formula  system  functional  remark  strain derivative of the defect formation energy, dE_f/dε, for biaxial tension in the (001) plane, q = -1, E_F at the VBM [meV/%]  dE_f/dε (uniaxial stress ∥ [100], tensile ε > 0, q = -1, E_F = E_VBM) [meV/%]
rutile GeO2  Al_Ge-Al_Ge, lowest-energy configuration for each charge state  HSEsol  the supercell may bias an open shell's anisotropy; not checked against measurements  -7  -2